Calculated properties

SiO2 in Imma (+1.6% biaxial strain in the (100) plane, other dimensions held) was studied in DFT (PBE), where its average electron effective mass equals 0.59 m_e. In experiments on SiO2 (amorphous), the electron mass is 0.5 m_e (film, tunnelling effective mass, thermally grown thin oxide, Fowler-Nordheim tunnelling).
rhombohedral LiInPI in R3m was studied in PBE+D3(BJ), where its average electron effective mass equals 0.40 m_e.
Within MS2, rhombohedral Cd₇S₆Se in R3m is found to have an average electron effective mass of 0.13 m_e.
cubic ordered ZnTe₀.₇₅S₀.₂₅ in P4̄3m (under biaxial strain of -0.8% in the (001) plane) was studied in PBE+D3(BJ), where its average electron effective mass equals 0.10 m_e.
Within r2SCAN meta-GGA, Pb3STe2 in I4/mmm is found to have an average electron effective mass of 0.20 m_e.
Within WC, orthorhombic Ba₃HfTi₂O₉ in Pmm2 (+1.6% (001) biaxial strain, out-of-plane dimension fixed) is found to have an average electron effective mass of 0.76 m_e.
Within DFT (PBEsol), rhombohedral bismuth scandate (BiScO₃) in R3c (-1.5% (0001) biaxial strain, out-of-plane dimension fixed) is found to have an average electron effective mass of 0.74 m_e.
GaSc2N3 in P3m1 was studied in DFT-LDA, where its average electron effective mass equals 0.25 m_e.
cubic ZrPtGe in F4̄3m was studied in LDA (VWN), where its average electron effective mass equals 1.13 m_e.
Within DFT (PBEsol), GaAlO3 in R3 (+1% biaxial strain in the (0001) plane) is found to have an average electron effective mass of 0.32 m_e.
tetragonal Sr₂ScTaO₆ in P4/mmm was studied in DFT (PBE) (remark: doubtful), where its average electron effective mass equals 0.44 m_e.
orthorhombic Mg₂SnTiO₆ in Pmm2 was studied in r2SCAN meta-GGA, where its average electron effective mass equals 0.49 m_e.